Computed values

Q: What does DFT-r2SCAN give for Hf4AgIn (space group No. 65)?
A: The wavelength of the dip in R(λ) is 520 nm and the reflectivity at the bottom of the spectral dip is 49 %.

Task: estimate the DFT-r2SCAN result for Ac2AuO2 (space group No. 139).
Answer: wavelength of the dip in R(λ) 660 nm and reflectivity at the bottom of the spectral dip 5 %

Task: estimate the DFT-r2SCAN result for Ti4NbMn5 (space group No. 123).
Answer: wavelength of the dip in R(λ) 580 nm and reflectivity at the bottom of the spectral dip 50 %

Q: What does DFT-r2SCAN give for VFe4Ga (space group No. 65)?
A: The wavelength of the dip in R(λ) is 500 nm and the reflectivity at the bottom of the spectral dip is 53 %.